rSCAN gives Ag substituting for Ni in Ni4CuIn in F-43m (1 in 16) (remark: not the ground state; doubtful) a D(E) averaged from about 0.4 eV below to about 0.4 eV above E_F of 0.930 states/eV per atom.
BEEF-vdW gives the neutral strontium vacancy (VSr) in ordered SrCu2As0.5Sb1.5 in P-4m2, tetragonal (30-site supercell) a D(E) averaged from about 0.4 eV below to about 0.4 eV above E_F of 0.351 states/eV per atom.
r2SCAN predicts that ordered Ba0.75Sr0.25RhCoSn2 in I4mm, tetragonal has a D(E) averaged from about 0.4 eV below to about 0.4 eV above E_F of 0.812 states/eV per atom and an energy relative to the composition-weighted average of BaRhCoSn2 and SrRhCoSn2 in their P4/nmm forms of 1.571 meV/atom.
HSE06 predicts that C1 N4 Nb1 Zr4 in R-3m, rhombohedral has a D(E) averaged from about 0.4 eV below to about 0.4 eV above E_F of 0.271 states/eV per atom.
AM05 predicts that a molybdenum-on-tantalum substitution (MoTa) (site 1 of 2) in C4 Nb1 Ta2 Ti1 in P4mm, tetragonal (1 in every 8 substituted) has a D(E) averaged from about 0.4 eV below to about 0.4 eV above E_F of 0.327 states/eV per atom.
PBEsol gives Mo1 Pd2 Si3 in Pmc2_1, orthorhombic a D(E) averaged from about 0.4 eV below to about 0.4 eV above E_F of 0.271 states/eV per atom, a Hill shear modulus of 93.44 GPa, a Young's modulus E in the Hill approximation of 241.7 GPa, a polycrystalline Poisson's ratio ν (Hill average) of 0.293, a longitudinal wave speed c_L in a polycrystal of 6.496 km s⁻¹ and an isotropic aggregate V_S of 3.512 km s⁻¹.
rMGGAC predicts that a neutral W vacancy in Ta4WC2N3 in P3m1 (40-atom cell) has a D(E) averaged from about 0.4 eV below to about 0.4 eV above E_F of 0.374 states/eV per atom.
r2SCAN predicts that the neutral platinum vacancy (VPt) (next to 2 Cr, 8 Pt and 2 Sb) in Cr1 Pt6 Sb1 in P4/mmm, tetragonal (32-site supercell) has a D(E) averaged from about 0.4 eV below to about 0.4 eV above E_F of 0.786 states/eV per atom, a spin polarization P close to the Fermi level of 44.90 %, a net spin magnetization integrated over the cell of 14.76 μ_B and a max. atomic spin moment m_s of 3.404 μ_B.